First-principles data

Compound	System	Method	Remark	Result	lab value
Sb<sub>3</sub>Zr on top of HfO<sub>2</sub>	-	r²SCAN	a learned potential made the glass	workfunction of the detached gate metal 4.155 eV; unrelaxed work of adhesion 0.876 J m-2	-
Mo on top of 3C-SiC(110)	-	r2SCAN with HSE06 band edges	this method failed its lab check	n-SBH 0.27 eV; p-SBH 1.95 eV	Mo on SiC (4H): Schottky barrier for electrons 1.08 eV ((0001) face, n-type, as-deposited contact, C-V); Mo on SiC (6H): Schottky barrier for holes 1.6 eV (300 K, p-type, I-V)
tetragonal PdHg(101) on rhombohedral CaPdF<sub>6</sub>(01-12)	-	r2SCAN+rVV10	this method failed a lab check: work of separation	work of separation W<sub>sep</sub> 1.10 J m-2	-
Zn(0001) on AlN(11−20) (wurtzite structure)	-	r2SCAN+rVV10	this method failed its lab check	work of separation W<sub>sep</sub> 1.20 J m-2; work of adhesion W<sub>ad</sub> (at most 2γ_metal) 1.15 J m-2; Young's contact angle 0 degrees	-
interface between Ga(010) and polar orthorhombic hafnia-structured HfO<sub>2</sub>(110)	-	r2SCAN+rVV10 with HSE06 band edges	-	n-SBH 2.21 eV	-
Co(0001) on TiO2(001) (anatase structure)	-	r2SCAN+rVV10	-	film–substrate separation 1.78 Å	-
β-AlIn0.5Ga0.5O3/β-Al0.75Ga1.25O3 on β-Ga2O3(001)	-	a dielectric-dependent hybrid + spin-orbit coupling	-	conduction band offset ΔE<sub>c</sub> (positive if lower in β-AlIn<sub>0.5</sub>Ga<sub>0.5</sub>O<sub>3</sub>) 0.455 eV; theoretical energy gap of β-AlIn<sub>0.5</sub>Ga<sub>0.5</sub>O<sub>3</sub> 5.142 eV; theoretical energy gap of β-Al<sub>0.75</sub>Ga<sub>1.25</sub>O<sub>3</sub> 5.714 eV	-
NiGe on 3C-SiC(110)	-	r²SCAN	-	areal energy density of the interface 2.38 J m-2	-
PdCu<sub>3</sub> on top of diamond(001)	-	r²SCAN	-	areal energy density of the interface 4.37 J m-2	-
tetragonal TaO<sub>2</sub>(101)/orthorhombic BaZnF<sub>4</sub>(110) interface	-	r2SCAN+rVV10 with HSE06 band edges	this method failed a lab check: a barrier's change between two metals on one substrate	n-SBH 0.80 eV; p-SBH 6.36 eV	-
amorphous Sc0.7Si0.3O1.65 on GaN	-	dielectric-dependent PBE0	a learned potential made the glass	theoretical forbidden gap width of the dielectric 6.839 eV	-
interface of In<sub>x</sub>Ga<sub>1−x</sub>As (x = 0.75) with In<sub>x</sub>Al<sub>1−x</sub>As (x = 0.875), pseudomorphic on InP(001)	-	HSE06 + spin-orbit coupling	-	conduction band offset ΔE<sub>c</sub> (positive if lower in In<sub>0.75</sub>Ga<sub>0.25</sub>As) 0.127 eV; valence band offset ΔE<sub>v</sub> (positive if lower in In<sub>0.875</sub>Al<sub>0.125</sub>As) 0.025 eV; theoretical energy gap of In<sub>0.75</sub>Ga<sub>0.25</sub>As 0.448 eV; theoretical energy gap of In<sub>0.875</sub>Al<sub>0.125</sub>As 0.600 eV	-
Sb3Tc on amorphous Al2O3	-	r2SCAN with HSE06 band edges	a learned potential made the glass; doubtful	p-SBH 3.678 eV	-
Si(001)/TiSi(111) heterointerface with B atoms occupying Si sites	0.56×10¹⁴ per cm²	r²SCAN	an idealized interface; this method failed its lab check	ΔSBH for electrons (doped − undoped) 0.02 eV	-
Ga_Si substitutional impurity at the TiN(001)∥Si(001) interface	0.67×10¹⁴ per cm²	r²SCAN	an idealized interface; this method failed its lab check	interface segregation energy E<sub>seg</sub> with respect to bulk Si -1.19 eV; ΔSBH for electrons (doped − undoped) 0.06 eV	-
high-temperature BaSiO<sub>3</sub>(001) on orthorhombic InGaN<sub>2</sub>(110) [wurtzite (10-10)]	-	r2SCAN+rVV10	-	work of separation W<sub>sep</sub> 1.47 J m-2; shortest interatomic distance across the interface 1.98 Å; interface dipole -1.91 eV	-
cubic Ir(110) on orthorhombic P(010)	-	r2SCAN+rVV10	this method failed a lab check: work of separation	work of separation W<sub>sep</sub> 3.80 J m-2	-
cubic antiperovskite Ca<sub>3</sub>PN(110) on cubic ZnSe(110)	-	r2SCAN+rVV10	-	work of separation W<sub>sep</sub> 0.91 J m-2; shortest interatomic distance across the interface 1.92 Å; interface dipole -2.14 eV	-
interface between CuPd(110) and NaF(001)	-	r2SCAN+rVV10	-	film–substrate separation 2.67 Å	-
interface between Cu(111) and baddeleyite-structured ZrO<sub>2</sub>(−111)	-	r2SCAN+rVV10	this method failed a lab check: a work of adhesion's change between two substrates	work of separation W<sub>sep</sub> 0.97 J m-2; work of adhesion W<sub>ad</sub> (at most 2γ_metal) 0.97 J m-2; Young's contact angle 119 degrees	Cu on ZrO2: work of adhesion 0.65 J/m² (liquid metal)
P63/mmc Ta2AlC(0001) on Pm-3m BaSnO3(110)	-	r2SCAN+rVV10	-	shortest interatomic distance across the interface 1.97 Å; interface dipole 0.84 eV	-
interface of KTaO<sub>3</sub> with LaGa<sub>x</sub>In<sub>1−x</sub>O<sub>3</sub> (x = 0.75), pseudomorphic on KTaO<sub>3</sub>(001)	-	a dielectric-dependent hybrid + spin-orbit coupling	-	valence band offset ΔE<sub>v</sub> (positive if lower in LaGa<sub>0.75</sub>In<sub>0.25</sub>O<sub>3</sub>) -0.053 eV; theoretical energy gap of KTaO<sub>3</sub> 3.775 eV; theoretical energy gap of LaGa<sub>0.75</sub>In<sub>0.25</sub>O<sub>3</sub> 5.427 eV	-
interface of In<sub>0.0625</sub>Al<sub>0.9375</sub>As<sub>0.625</sub>Sb<sub>0.375</sub> with In<sub>0.1875</sub>Ga<sub>0.8125</sub>As<sub>0.6875</sub>Sb<sub>0.3125</sub>, pseudomorphic on InP(001)	-	HSE06 + spin-orbit coupling	-	conduction band offset ΔE<sub>c</sub> (positive if lower in In<sub>0.0625</sub>Al<sub>0.9375</sub>As<sub>0.625</sub>Sb<sub>0.375</sub>) -0.609 eV; valence band offset ΔE<sub>v</sub> (positive if lower in In<sub>0.1875</sub>Ga<sub>0.8125</sub>As<sub>0.6875</sub>Sb<sub>0.3125</sub>) -0.375 eV; theoretical energy gap of In<sub>0.0625</sub>Al<sub>0.9375</sub>As<sub>0.625</sub>Sb<sub>0.375</sub> 1.553 eV; theoretical energy gap of In<sub>0.1875</sub>Ga<sub>0.8125</sub>As<sub>0.6875</sub>Sb<sub>0.3125</sub> 0.569 eV	-
Nb(110) on B-ended TiB2(0001) (aluminium diboride structure)	-	r2SCAN+rVV10	this method failed its lab check	work of separation W<sub>sep</sub> 7.10 J m-2; work of adhesion W<sub>ad</sub> (at most 2γ_metal) 4.96 J m-2; Young's contact angle 0 degrees	-
HfC on BeTe(001)	-	r²SCAN	-	areal energy density of the interface 0.88 J m-2	-
interface between Ca(111) and LaScO<sub>3</sub>(001)	-	r2SCAN+rVV10	this method failed a lab check: a work of adhesion's change between two substrates	work of separation W<sub>sep</sub> 1.31 J m-2; work of adhesion W<sub>ad</sub> (at most 2γ_metal) 1.12 J m-2; Young's contact angle 0 degrees	-
orthorhombic Cu<sub>2</sub>GeTe<sub>3</sub>(010) on C49 ZrSi<sub>2</sub>(021)	-	r2SCAN+rVV10	-	work of separation W<sub>sep</sub> 1.16 J m-2; shortest interatomic distance across the interface 2.26 Å; interfacial contact potential -0.29 eV	-
cubic CoSi(110)/pyrochlore Lu<sub>2</sub>Sn<sub>2</sub>O<sub>7</sub>(110) interface	-	r2SCAN+rVV10 with HSE06 band edges	this method failed a lab check: a barrier's change between two metals on one substrate	n-SBH 0.53 eV; p-SBH 3.92 eV	-
amorphous Al0.9Y0.1O1.5 on monolayer MoS2	-	dielectric-dependent PBE0	a learned potential made the glass; this method failed its lab check	theoretical forbidden gap width of the dielectric 7.048 eV	-
tetragonal SnF<sub>4</sub>(001) on cubic SiC<sub>2</sub>N<sub>4</sub>(100)	-	r2SCAN+rVV10	-	work of separation W<sub>sep</sub> 0.52 J m-2; shortest interatomic distance across the interface 1.57 Å; interface dipole 1.28 eV	-
H-phase Ti<sub>2</sub>AlN(0001) on hexagonal Si<sub>3</sub>N<sub>4</sub>(10-10)	-	r2SCAN+rVV10	this method failed a lab check: work of separation	work of separation W<sub>sep</sub> 4.06 J m-2	-
cubic Pd<sub>16</sub>S<sub>7</sub>(110) on cubic GaSb(110)	-	r2SCAN+rVV10	this method failed a lab check: work of separation	work of separation W<sub>sep</sub> 2.06 J m-2	-